zinc-blende SiGe in F-43m, B on Ge's site next to interstitial H, an ordered alloy, charge -1, spin 1/2, about C3v symmetry, nucleus: Ge with 4 Si at 2.40 to 2.41 Å, 5.87 Å from the atom with the most spin, mean of 3 alike / r2SCAN on HSE06 geometries (remark: this charge is never the stable one; probably depends on the cell's size; the isotropic part lacks core polarization) / a_iso(⁷³Ge): -20.3 MHz / b(⁷³Ge) (hyperfine tensor with A∥ = a + 2b): -0.50 MHz
rutile GeO2 in P42/mnm, vacancy of O, charge +1, spin 1/2, about C2v symmetry, nucleus: Ge with 5 O at 1.82 to 1.90 Å, with the most spin, mean of 2 alike / HSE06 (remark: this charge is never the stable one; the isotropic part lacks core polarization) / a_iso(⁷³Ge): -185 MHz / b(⁷³Ge) (hyperfine tensor with A∥ = a + 2b): -6.49 MHz
diamond-cubic germanium in Fd-3m, #227, substitutional N, at the measured lattice, charge 0, spin 1/2, about C3v symmetry, nucleus: Ge with 4 Ge at 2.45 to 2.48 Å, 4.21 Å from the atom with the most spin, mean of 3 alike / HSE06 (remark: probably depends on the cell's size; sensitive to the k-mesh; rough, as it's sensitive to the k-mesh; the isotropic part lacks core polarization) / a_iso(⁷³Ge): -3.27 MHz / b(⁷³Ge) (hyperfine tensor with A∥ = a + 2b): -0.51 MHz